- SrSnO3 in Imma, +2% biaxial strain in the (100) plane: DFT (PBEsol) (remark: doubtful: two programs disagree under PBEsol) E(ε) − E(0) 9.532 meV per atom
- CaCo5 in P6/mmm, +2.4% shear strain between [11-20] and [1-100]: SevenNet-l3i5 (machine-learned potential) E(ε) − E(0) 0.662 meV per atom, shear stress component 0.649 GPa
- Ti<sub>3</sub>MoAl<sub>2</sub> in #164, +1.5% [0001] uniaxial strain, lateral dimensions fixed: PET-OMAD-S (machine-learned potential) E(ε) − E(0) 2.527 meV per atom, tension-positive uniaxial stress 3.441 GPa
- InF3 in R-3c, -2% biaxial strain in the (0001) plane: MACE-MPA-0+D3(BJ) (machine-learned potential) E(ε) − E(0) 1.028 meV per atom, mean in-plane normal stress in the tension-positive convention -0.563 GPa
- ordered CuGa<sub>0.5</sub>Al<sub>0.5</sub>S<sub>2</sub> in #82, -3% axial strain in the [110] direction: SevenNet-0+D3(BJ) (machine-learned potential) E(ε) − E(0) 4.215 meV per atom, tension-positive uniaxial stress -2.477 GPa
- MnCoPd<sub>2</sub>Ni<sub>2</sub> in #10, +1.5% [010] uniaxial strain, lateral dimensions fixed: PET-OMat-S (machine-learned potential) E(ε) − E(0) 2.216 meV per atom, tension-positive uniaxial stress 3.581 GPa
- Li<sub>4</sub>Sr<sub>4</sub>Bi<sub>3</sub>Sb in #107, +1.5% [100] uniaxial strain, lateral dimensions fixed: PET-OMAD-S (machine-learned potential) E(ε) − E(0) 1.299 meV per atom, tension-positive uniaxial stress 0.956 GPa
- Zr3GeO8 in I-42m, -0.8% uniaxial strain along [001]: PET-OMAD-S (machine-learned potential) E(ε) − E(0) 0.618 meV per atom, tension-positive uniaxial stress -2.306 GPa
- ordered PbS<sub>0.25</sub>Te<sub>0.75</sub> in #166, -1.5% isotropic strain within the (0001) plane: DFT (PBEsol) E(ε) − E(0) 2.977 meV per atom, mean in-plane normal stress in the tension-positive convention -1.022 GPa
- Fe<sub>9</sub>CoPt<sub>2</sub> in #12, +3% isotropic strain within the (001) plane: EAM (force field) E(ε) − E(0) 22.38 meV per atom, mean in-plane normal stress in the tension-positive convention 9.593 GPa
- indium digermanate in #227, -1.2% axial strain in the [110] direction: PET-OMat-S (machine-learned potential) E(ε) − E(0) 0.927 meV per atom, tension-positive uniaxial stress -2.286 GPa
- BaMg<sub>2</sub>Si<sub>2</sub>O<sub>7</sub> in #15, +1% axial strain in the [100] direction: r2SCAN+D3(BJ)-ATM+SOC E(ε) − E(0) 0.325 meV per atom, tension-positive uniaxial stress 0.782 GPa
- In<sub>5</sub>SnSb<sub>2</sub>AsTe in #1, (001)-plane biaxial strain: +3%, cell clamped out of plane: DFT (r2SCAN) E(ε) − E(0) 17.37 meV per atom, mean in-plane normal stress in the tension-positive convention 2.551 GPa
- ordered Mg<sub>0.5</sub>Zn<sub>0.5</sub>MoO<sub>4</sub> in #3, sheared by +2.25% between the [010] and [001] axes: DFT (PBEsol) E(ε) − E(0) 0.915 meV per atom, shear stress component 1.223 GPa
- FeNi<sub>6</sub>Ge in #123, -0.8% axial strain in the [001] direction: MACE-MPA-0 (machine-learned potential) E(ε) − E(0) 0.319 meV per atom, tension-positive uniaxial stress -1.131 GPa
- Cr3Si-type V<sub>3</sub>Ge, +0.5% axial strain in the [110] direction: PET-OMAD-S (machine-learned potential) E(ε) − E(0) 0.174 meV per atom, tension-positive uniaxial stress 0.874 GPa